Simulation summary

We ran PET-MAD-S 1.6+D3(BJ) (machine-learned potential) on vacancy-ordered double perovskite cesium tin(IV) iodide (-1% biaxial strain in the (001) plane) and found that its energy relative to the unstrained cell is 0.515 meV/atom and its mean in-plane stress, positive in tension is -0.187 GPa.
When a sheet of GaSbSe2Te (+1.5% biaxial strain in its plane) is calculated with PET-MAD-S 1.6 (machine-learned potential), the energy relative to the unstrained cell is 3.456 meV/atom and the mean in-plane stress, positive in tension is 1.345 N/m.
When ScBN2 (Cm, monoclinic) (-2% biaxial strain in the (001) plane) is calculated with CHGNet 0.3.0 (machine-learned potential), the energy relative to the unstrained cell is 8.068 meV/atom and the mean in-plane stress, positive in tension is -6.688 GPa.
We ran PBE0 on WS2 (P63/mmc) (+1% uniaxial strain along [11-20]) (remark: doubtful: it includes the strain energy of another functional's geometry) and found that its energy relative to the unstrained cell is 1.887 meV/atom.
When ordered W0.5Mo0.5N (P63/mmc, hexagonal) (+3% biaxial strain in the (0001) plane, other dimensions held) is calculated with r2SCAN (remark: doubtful), the energy relative to the unstrained cell is 45.85 meV/atom.
When Al4As3Sb (Cm) (+1% biaxial strain in the (010) plane, other dimensions held) is calculated with GFN1-xTB (tight binding), the energy relative to the unstrained cell is 2.217 meV/atom and the mean in-plane stress, positive in tension is 1.511 GPa.
We ran PBE+D3(BJ) on 2H-lead iodide (P-3m1, trigonal) (-1.5% biaxial strain in the (0001) plane) and found that its energy relative to the unstrained cell is 1.590 meV/atom and its mean in-plane stress, positive in tension is -0.414 GPa.
When SnGeSi4N8 (Pm) (-3% uniaxial strain along [001]) is calculated with PBEsol, the energy relative to the unstrained cell is 6.792 meV/atom and the uniaxial stress, positive in tension is -5.900 GPa.